{"compound": "Ga-doped rutile TiO2 with 1 Ga replacing Ti and 1 interstitial H per 8 formula units", "system": "lowest in energy of the arrangements tried, relaxed to σ_ij = 0, P1 space group, indexed on the ideal rutile cell with a ≤ b", "method": "PBEsol on r²SCAN+rVV10 geometries", "remark": "not checked against measurements", "site-averaged aa component of the Ga Born effective charge tensor [e]": 3.83, "mean Ga BEC along b [e]": 3.77, "Born effective charge along c averaged over all Ga ions [e]": 4.12, "site-averaged aa component of the Ti Born effective charge tensor [e]": 5.77, "mean Ti BEC along b [e]": 5.93, "Born effective charge along c averaged over all Ti ions [e]": 7.02}
{"compound": "defective SrHfO3 in the perovskite structure with 1 O vacancy and 2 Hf-site Ga per 8 f.u.", "system": "lowest arrangement found, stress-free, space group Amm2, pseudocubic axes a ≤ b ≤ c", "method": "PBEsol on r²SCAN+rVV10 geometries", "remark": "not checked against measurements", "site-averaged aa component of the Ga Born effective charge tensor [e]": 3.78, "mean Ga BEC along b [e]": 3.78, "Born effective charge along c averaged over all Ga ions [e]": 2.23, "site-averaged aa component of the O Born effective charge tensor [e]": -2.65, "mean O BEC along b [e]": -2.65, "Born effective charge along c averaged over all O ions [e]": -2.56}
{"compound": "gallium- and antimony-doped TiO2 anatase (4 Ga and 4 Sb in place of titanium in 8 formula units)", "system": "stress-free P2/c cell, most stable atomic arrangement found, axes from the ideal anatase unit cell (a ≤ b)", "method": "PBEsol on r²SCAN+rVV10 geometries", "remark": "not checked against measurements", "site-averaged aa component of the Ga Born effective charge tensor [e]": 3.64, "mean Ga BEC along b [e]": 3.64, "Born effective charge along c averaged over all Ga ions [e]": 3.24, "site-averaged aa component of the Sb Born effective charge tensor [e]": 4.51, "mean Sb BEC along b [e]": 4.51, "Born effective charge along c averaged over all Sb ions [e]": 4.79}
{"compound": "TiO2:Ga,Mo (rutile, 2 Ga_Ti + 1 Mo_Ti in 8 f.u.)", "system": "most stable arrangement identified, unstressed, Imm2 (No. 44), ideal rutile frame with a ≤ b", "method": "PBEsol on r²SCAN+rVV10 geometries", "remark": "not checked against measurements", "site-averaged aa component of the Ga Born effective charge tensor [e]": 4.28, "mean Ga BEC along b [e]": 4.28, "Born effective charge along c averaged over all Ga ions [e]": 4.08, "site-averaged aa component of the O Born effective charge tensor [e]": -2.69, "mean O BEC along b [e]": -2.69, "Born effective charge along c averaged over all O ions [e]": -3.08}
{"compound": "defective CaTiO3 in the perovskite structure with 1 O vacancy and 2 Ti-site Ga per 8 f.u.", "system": "lowest-energy configuration found, zero stress, space group Pm, pseudocubic axes with a ≤ b ≤ c", "method": "PBEsol on r²SCAN+rVV10 geometries", "remark": "not checked against measurements", "site-averaged aa component of the Ga Born effective charge tensor [e]": 4.16, "mean Ga BEC along b [e]": 4.23, "Born effective charge along c averaged over all Ga ions [e]": 2.15, "site-averaged aa component of the O Born effective charge tensor [e]": -2.88, "mean O BEC along b [e]": -2.87, "Born effective charge along c averaged over all O ions [e]": -2.87}
{"compound": "SrTiO3-based perovskite alloy with 1 Ga on the Ti sublattice and 1 F on the O sublattice per 8 formula units", "system": "lowest-energy configuration found, zero stress, space group Pm, pseudocubic axes with a ≤ b ≤ c", "method": "PBEsol on r²SCAN+rVV10 geometries", "remark": "not checked against measurements; its symmetry isn't settled", "site-averaged aa component of the Ga Born effective charge tensor [e]": 4.35, "mean Ga BEC along b [e]": 4.37, "Born effective charge along c averaged over all Ga ions [e]": 3.53, "site-averaged aa component of the O Born effective charge tensor [e]": -3.12, "mean O BEC along b [e]": -3.13, "Born effective charge along c averaged over all O ions [e]": -2.92}
{"compound": "perovskite SrTiO3 with 1 Ga_Ti and 1 Nb_Ti substitutions in 4 formula units", "system": "zero-stress geometry in P4, lowest-energy atomic arrangement found, axes chosen so that a_pc ≤ b_pc ≤ c_pc", "method": "PBEsol on r²SCAN+rVV10 geometries", "remark": "not checked against measurements", "site-averaged aa component of the Ga Born effective charge tensor [e]": 4.24, "mean Ga BEC along b [e]": 4.24, "Born effective charge along c averaged over all Ga ions [e]": 4.28, "site-averaged aa component of the Ti Born effective charge tensor [e]": 6.43, "mean Ti BEC along b [e]": 6.43, "Born effective charge along c averaged over all Ti ions [e]": 6.90}
{"compound": "gallium- and antimony-doped TiO2 anatase (2 Ga and 2 Sb in place of titanium in 8 formula units)", "system": "lowest-energy configuration found, zero stress, space group P2, axes of the ideal anatase cell with a ≤ b", "method": "PBEsol on r²SCAN+rVV10 geometries", "remark": "not checked against measurements", "site-averaged aa component of the Ga Born effective charge tensor [e]": 3.90, "mean Ga BEC along b [e]": 3.90, "Born effective charge along c averaged over all Ga ions [e]": 3.56, "site-averaged aa component of the O Born effective charge tensor [e]": -2.53, "mean O BEC along b [e]": -2.53, "Born effective charge along c averaged over all O ions [e]": -2.36}